Computed values

tetragonal AlPd3(101) surface in I4/mcm, no. 140, 6.7 Å thin film; r²SCAN; surface energy σ 1.54 J m-2
clinopyroxene cobalt metagermanate(001) surface, 4.9 Å thin film; PET-OMat-S (machine-learned potential); surface energy σ 0.84 J m-2
rhombohedral magnesium carbodiimide (MgCN2) in R-3m, no. 166, (10-10) facet, 4.7 Å thin film; r²SCAN; surface energy σ 1.58 J m-2
rhombohedral CuCo(10-11) surface in R-3m, no. 166, 6.4 Å thin film; PET-OMat-S (machine-learned potential); surface energy σ 1.94 J m-2
tetragonal Ni4Co3Mo(100) surface in I4/mmm, no. 139, 6.9 Å thin film; HSE06 (remark: doubtful: it includes the strain energy of another functional's geometry); surface energy σ 2.01 J m-2
orthorhombic InTiHf3(001) surface in Cmcm, no. 63, 4.4 Å thin film; HISS (remark: doubtful: it includes the strain energy of another functional's geometry); surface energy σ 1.67 J m-2
orthorhombic CdCu2SiS2Se2(110) surface in Fmm2, no. 42, 8.3 Å thin film; BEEF-vdW (remark: doubtful: it includes the strain energy of another functional's geometry); surface energy σ 0.59 J m-2
cubic Ga2Mg6N(111) surface in Fm-3m, no. 225, 5.0 Å thin film; PET-OMAD-S (machine-learned potential); surface energy σ 0.68 J m-2
tetragonal MoAl2O6(001) surface in P42/mnm, no. 136, 12.9 Å thin film; PET-MAD-S 1.6 (machine-learned potential); surface energy σ 1.58 J m-2
cubic cerium monoxide (CeO) in Fm-3m, no. 225, (001) facet, 7.4 Å thin film; GAM; surface energy σ 0.78 J m-2
tetragonal CoIr2Mn(100) surface in I-4m2, no. 119, 5.5 Å thin film; PBEsol (remark: doubtful); surface energy σ 3.16 J m-2
tetragonal AlRh3(100) surface in I4/mmm, no. 139, 3.8 Å thin film; HSE06 (remark: doubtful: it includes the strain energy of another functional's geometry); surface energy σ 2.51 J m-2